stannite CuZn2InS4 | HSE | calculated least direct gap: 2.09 eV | calculated band gap with spin-orbit coupling: 2.08 eV
ordered CdTe0.25S0.75 (I-42m, No. 121) | HSE | calculated least direct gap: 1.82 eV | calculated band gap with spin-orbit coupling: 1.69 eV